DFT results

When AgIn3Te2Se3 (space group P1, No. 1) is calculated with r²SCAN+rVV10, the shear modulus G is 14 GPa and the Young's modulus is 37 GPa.

When SrZn4S5 (space group P2_13, No. 198) is calculated with r²SCAN+rVV10, the average surface energy γ_avg of the Wulff particle is 0.67 J/m2, the flatness of the equilibrium crystal shape is 1, the degree of elongation of the equilibrium particle shape is 1, the Wadell sphericity of the Wulff polyhedron is 0.98 and the formation energy of a 5-nanometer particle is -1.083 eV atom⁻¹.

When Ir2Al (space group P2/m, No. 10) is calculated with DFT (r2SCAN), the mass density is 16.42 g/cm3, the formation energy ΔEcp relative to the most competing phases is 79 meV atom⁻¹, the cohesive energy (E_coh) is 6.56 eV atom⁻¹ and the total DOS at the Fermi energy is 0.49 per eV per atom.

We ran DFT (r2SCAN) on Hf4TlInPbB2N (space group R3m, No. 160) and found that its shear modulus G is 76 GPa and its Young's modulus is 185 GPa.

We ran DFT (r2SCAN) on NiZr2Te2 (space group R-3m, No. 166) and found that its bulk modulus B0 is 35 GPa.

We ran r²SCAN+U on GeMo31O47N (space group P1, No. 1) and found that its V/N is 12.0 Å^3/atom.

When CsWNSe2 (space group Pbcm) is calculated with G₀W₀@r²SCAN (with r²SCAN's spin-orbit coupling added), the calculated smallest direct gap from G0W0 with spin-orbit coupling is 2.20 eV and the calculated offset of the smallest direct gap above the band gap in G0W0 with SOC is 0.02 eV.

We ran r²SCAN+rVV10 on Lu3Pd2 (space group I4/mmm) and found that its mass density is 11.21 g/cm3, its cohesive energy (E_coh) is 5.25 eV atom⁻¹ and its total DOS at the Fermi energy is 0.748 per eV per atom.